DFT results

At the r²SCAN level, neutral Hᵢ in ZrFe (space group Pm-3m, #221) (32-atom cell) (remark: doubtful) shows a net μ_spin per cell of 11.38 μB.

According to r2SCAN+rVV10, C_N (site 2 of 4) in Y₆ScGaN₈ (space group R-3m, #166) (1 in 24) has a net μ_spin per cell of 1 μB and a maximum site-projected spin moment of 0.577 μB.

At the PBEsol level, Cl_S in Li₂BaSiSSe₃ (space group Cm, #8) (1 in 8) shows a net μ_spin per cell of 1 μB and a maximum site-projected spin moment of 0.277 μB.

According to r²SCAN, neutral V_Ga (site 1 of 2) in HgGa₂S₂Se₂ (space group P1, #1) (35-atom cell) has a net μ_spin per cell of 1 μB and a maximum site-projected spin moment of 0.377 μB.

At the WC level, O_Br in hexagonal lanthanum bromide (space group P6₃/m, #176) (16.7% O) shows a net μ_spin per cell of 0.997 μB and a maximum site-projected spin moment of 0.371 μB.

At the TM level, I_S (site 1 of 4) in selenium disulfide (SeS₂) (space group P1, #1) (6.25% I) shows a net μ_spin per cell of 1 μB and a maximum site-projected spin moment of 0.350 μB.

At the PBEsol level, vanadium replacing titanium (site 1 of 3) in Ti₅Pt₅Ge₂Si₃ (space group Imm2, #44) (1 in 10) shows a net μ_spin per cell of 1 μB and a maximum site-projected spin moment of 0.874 μB.

According to r2SCAN+D4, Bi_Se in MgCd₃Se₂Te₂ (space group Amm2, #38) (1 in 8) has a net μ_spin per cell of 1 μB and a maximum site-projected spin moment of 0.303 μB.

According to vdW-DF-C09, Ni substituting for Zn in ZnWO4 (space group P2/c) (1 in 4) has a net μ_spin per cell of 2 μB and a maximum site-projected spin moment of 1.552 μB.

At the revTPSS level, Pb_Ag in AgH₃NBr (space group P2₁/m, #11) (1 in 8) shows a net μ_spin per cell of 1 μB and a maximum site-projected spin moment of 0.257 μB.

According to r²SCAN, I substituting for Cl (site 1 of 3) in CsCaMnCl6 (space group C2) (1 in 18) has a net μ_spin per cell of 12 μB and a maximum site-projected spin moment of 3.857 μB.

At the r²SCAN level, a neutral N interstitial in Fe2GaSi (space group P4/mmm) (32-atom cell) (remark: doubtful) shows a net μ_spin per cell of 0.143 μB.

At the r²SCAN level, a neutral H interstitial in Ca2AuO2Br (space group R-3m) (24-atom cell) (remark: doubtful) shows a net μ_spin per cell of 0.333 μB and a maximum site-projected spin moment of 0.060 μB.

According to r2SCAN+rVV10, Cs₃Li₃Fe₃AsS₅ (space group P-1, #2) (close pair) has a net μ_spin per cell of 22 μB and a maximum site-projected spin moment of 3.394 μB.

At the HSE06 level, neutral Mn_Cu in SrCuMnTe₃ (space group P2₁/m, #11) (24-atom cell) shows a net μ_spin per cell of 22 μB and a maximum site-projected spin moment of 4.460 μB.

According to BEEF-vdW, W_Ca in K2NiF4-type dicalcium silicate (space group I4/mmm, #139) (1 in 10) has a net μ_spin per cell of 1.999 μB and a maximum site-projected spin moment of 1.470 μB.